diffusion of the Ni_i defect along the Σ = 5 (310)[001] symmetric tilt CSL boundary in NiAl of the CsCl structure type / DFT-PBEsol (remark: not checked against measurements) / segregation energy referenced to the identical defect in bulk NiAl (negative values favor segregation) -3.55 eV